DFT results

| Compound | Space group | Theory | net spin moment [μ_B/atom] |
|---|---|---|---|
| Be1 Se2 Zn1 | Cm | DFT-HSE06 | 0.0 |
| Cu6 P2 S1 | I4/mmm | DFT-r2SCAN | 0.0 |
| Cl4 Cu1 Nb1 O1 | P1 | r²SCAN+rVV10 | 0.0 |
| Cl7 Mg2 Rb3 | I4/mmm | r²SCAN+rVV10 | 0.0 |
| B2 VRu | Pm$\bar{3}$m | DFT-PBE | 0.3 |
| Li1 Na1 Te1 | P6$_{3}$mc | r²SCAN+rVV10 | 0.0 |
| B2 S2 Se2 Sr1 | Cc | DFT-r2SCAN | 0.0 |
| Ag1 Ca2 O3 | Immm | r²SCAN+rVV10 | 0.0 |
| Hf1 Te1 | P$\bar{6}$m2 | r²SCAN+D4 | 0.0 |
| Pt2CuB | Cmcm | DFT-r2SCAN | 0.0 |
| F6 Sn1 Zr1 | P2/c | r²SCAN+rVV10 | 0.0 |
| aluminum monoselenide | Pnnm | DFT-r2SCAN | 0.0 |
| LiGaTeS | Cc | DFT-r2SCAN | 0.0 |
| Au1 Ge1 Sc1 | P6$_{3}$mc | DFT-PBEsol | 0.0 |
| Ca1 N1 Pd1 | P4$_{2}$/mmc | DFT-r2SCAN | 0.0 |
| B1 Co3 Th1 | R$\bar{3}$m | DFT-r2SCAN | 0.0 |
| Hg1 Nb4 | I4/mmm | optB86b-vdW | 0.0 |
| ordered CaHf$_{0.5}$Ti$_{0.5}$N$_{2}$ | Pmm2 | r²SCAN+rVV10 | 0.0 |
| As1 Na1 | P2$_{1}$2$_{1}$2$_{1}$ | r²SCAN+rVV10 | 0.0 |
| AlICl6 | P21 | r²SCAN+D4 | 0.0 |
| ordered PbBr$_{0.5}$Cl$_{1.5}$ | Pn$\bar{3}$m | r²SCAN+rVV10 | 0.0 |
| Al2 C2 Y1 | P$\bar{3}$m1 | DFT-r2SCAN | 0.0 |
| TiSiPo | P4/nmm | r²SCAN+rVV10 | 0.0 |
| mercury(II) bromide iodide | Pmmn | r²SCAN+rVV10 | 0.0 |
| Ga1 N4 Sr2 Ta1 | I$\bar{4}$ | DFT-PBE | 0.0 |
| B1 Ba1 C7 | P$\bar{6}$m2 | DFT-PBEsol | 0.0 |
| Be2 Ca1 Ge2 | P$\bar{3}$m1 | DFT-r2SCAN | 0.0 |
| F6 Pb1 Po1 | R$\bar{3}$ | r²SCAN+rVV10 | 0.0 |
| S1 Sb1 Se1 | P3m1 | DFT-PBEsol | 0.0 |
| Cs1 F3 Tl1 | C2/m | r²SCAN+rVV10 | 0.0 |
| Hf1 Ni1 Rh5 Ti1 | P4/mmm | DFT-PBEsol | 0.0 |
| S4 Sn1 Zr1 | P2/m | HSE06+D3 | 0.0 |